sapphire (alumina), H at an interstitial site neighboring a La-on-Al substitution (Hᵢ–La_Al), charge 0, spin 1/2, about C1 symmetry, nucleus: La with 9 O at 2.14 to 2.89 Å and 1 H at 2.82 Å, part of the defect, 2.82 Å from the atom with the most spin by DD-PBE0 on HSE06 geometries (remark: this charge is never the stable one) → net unpaired spin inside the atomic Voronoi polyhedron -0.003 electrons
abstraction reaction AlH(CH₃)₂ + CF₃ → Al(CH₃)₂ + CHF₃ in the gas phase by PBE0-D3(BJ)//ωB97X-D3(BJ) → enthalpy of reaction at 298 K -88.9 kJ mol⁻¹
4-atom Rh cluster on θ-TaN(0001) with a full layer of NH in the sites of the next N, putative global minimum, unreacted with the surface by DFT (PBEsol) (remark: the same calculation in r2SCAN+rVV10 missed its lab check; the intact adatom is only metastable; rests on an intact structure that is metastable against reacting with the surface; an idealized termination) → Eb/n relative to isolated adatoms (positive = attractive) 1.10 eV
one Ca atom on free-standing graphene with a six-atom hole (one ring) whose 6 rim atoms each carry one F by rev-vdW-DF2 on r2SCAN+rVV10 geometries (remark: the same calculation in r2SCAN+rVV10 missed its lab check) → relative energy of the permeation transition state (reference: isolated atom) -1.82 eV, transition-state energy for passing through the sheet, relative to an adatom on the pristine sheet -0.91 eV
bare Ir(111), band of the Ir-C stretch of CH3 bonded to Ir (one mode per cell) at the reacting site after the step SiMe3* → SiMe2* + Me* (earlier: SiMe3(NMe2) dissociates at its bond to NMe2), 1.0 nm² cell by DFT (PBEsol) (remark: not checked against measurements; the product may have lower forms) → absolute IR intensity A per cell (E-field perpendicular to the surface) 0.1 km/mol
gaseous Ag(allyl), name: (allyl)silver by binary-encounter-Bethe (BEB) theory on G0W0 levels//ωB97X-D3(BJ) (remark: not checked against measurements) → Maxwellian-averaged ionization rate coefficient at an electron temperature of 2 eV 8.8e-16 m³/s, Maxwellian-averaged ionization rate coefficient at an electron temperature of 3 eV 5.1e-15 m³/s, Maxwellian-averaged ionization rate coefficient at an electron temperature of 5 eV 2.6e-14 m³/s, Maxwellian-averaged ionization rate coefficient at an electron temperature of 10 eV 1.2e-13 m³/s
surface decomposition of Al(C₂H₅)Cl₂* to Al(C₂H₅)Cl* + Cl* on the Al termination of NiAl(100) by harmonic transition-state theory on RPBE//rev-vdW-DF2 → log10(k1/s⁻¹), forward step, T = 200 °C 10.8, log10(k1/s⁻¹), forward step, T = 300 °C 11.2, log10(k1/s⁻¹), forward step, T = 400 °C 11.5, log10 kb (s⁻¹ per site, unit coverages) at 300 °C 10.5, common logarithm of the reaction probability per molecule striking the surface from the gas at 300 °C 0.0
TiC [Fm-3m], Sc migration by the vacancy mechanism, on Ti's site, paired with a vacancy of Ti by r2SCAN meta-GGA (remark: not checked against measurements) → solute–vacancy binding energy (positive = attractive) 0.45 eV
gaseous LaCl3(OMe2), name: trichloro(dimethyl ether)lanthanum by binary-encounter-Bethe (BEB) theory on G0W0 levels//ωB97X-D3(BJ) (remark: not checked against measurements) → electron-impact total ionization cross section (TICS) at 100 eV 22.6 Å², electron-impact total ionization cross section (TICS) at 200 eV 17.6 Å², electron-impact total ionization cross section (TICS) at 500 eV 10.2 Å², electron-impact total ionization cross section (TICS) at 1000 eV 6.12 Å²
anatase TiO2 with 1 Y for Ti and 1 interstitial Li in 16 formula units, lowest arrangement found, stress-free, space group P1, the ideal anatase cell's axes a ≤ b by DFT (PBEsol) (remark: the same calculation in r2SCAN+rVV10 missed its lab check; the cell is polar, so this may be a frozen ferroelectric's response) → a-axis soft-mode frequency 223 cm-1, soft-mode frequency along the b axis 219 cm-1, frequency of the soft mode polarized along c 287 cm-1, fraction of the a-axis ionic permittivity due to the soft mode 0.12, ratio of the soft-mode dielectric strength to the ionic permittivity along b 0.35, Δε_soft/ε_ion along c 0.11
α-cristobalite SiO₂(101) with a single-silanol density of 4.9 nm⁻², band of the Si-O stretch of OH bonded to Si (mixed with the bend of OH bonded to Si; motion of the slab's own bonds; 5 modes per cell) at the reacting site before the step O-H* + Hf(OEt)4 → O-Hf(OEt)3* + EtOH, simulation cell of 1.6 nm² by r2SCAN+rVV10 (remark: such values missed their lab check in r2SCAN+rVV10) → min. harmonic freq. in the band 891 cm-1, maximum harmonic wavenumber among the band's modes 957 cm-1
amorphous In-Ga oxide (In:Ga = 1:2), Ga atom (with a share of the trapped electrons; neighbours O at 1.90, 1.90 and 1.91 Å; nearest metal Ga at 2.39 Å; 2.25 Å from the defect) at an O vacancy holding one H (charge -1; as H on metal; the missing O was bonded to 3 Ga; nearest metals Ga at 1.9 Å, Ga at 2.2 Å, Ga at 2.5 Å, Ga at 2.5 Å and Ga at 2.9 Å) by r2SCAN meta-GGA (remark: not checked against measurements; a learned potential made the glass; metals trap two of the electrons, and in HSE06 such forms are almost never as stable as charge +1; includes a lasting rearrangement of the glass; without the cell's charged background, about 0.2 eV higher per unit of positive charge; with the core hole its sign may differ) → initial-state chemical shift of the Ga 1s binding energy from its mean in the defect-free film -0.25 eV, initial-state contribution to the Ga 1s binding energy shift, referenced to the same atom with no defect present -0.68 eV
N-covered Ag(111) at a coverage of 4.6 N atoms/nm², starting from the clean surface, cell area 0.86 nm² by r2SCAN+rVV10 (remark: a rebuilt layer, which a real surface needn't reach) → number of back bonds broken in the simulation cell 14
reaction Ru(C₂H₅)F₄* + H* → RuF₄* + C₂H₆* on the Al/Ru-terminated RuAl(110) surface by RPBE//rev-vdW-DF2 (remark: this method puts whole depositions too far uphill) → ΔEr (each adsorbed species calculated separately) -0.26 eV
RhSi [Pnma], Fe migration by the vacancy mechanism, on Rh's site, paired with a vacancy of Rh, axes b < a < c by optB86b-vdW on r2SCAN geometries (remark: not checked against measurements) → solute–vacancy binding energy (positive = attractive) 0.09 eV
non-crystalline HfO₂ layer over a non-crystalline In₂O₃ underlayer, In atom (bonded to 6 O at 2.09 to 2.21 Å; 3.2 Å from the defect's centre; 2.2 Å into the amorphous In2O3 from the interface) at an In vacancy with added 3 H (charge +2; 3.5 Å into the amorphous In2O3 from the interface) in a stack by r2SCAN ΔSCF on HSE06 geometries (remark: atoms' shifts narrowly missed their lab check; one small model of the interface; includes a wider rearrangement of the stack) → ΔEB(In 3d) relative to the same atom in the defect-free system 0.38 eV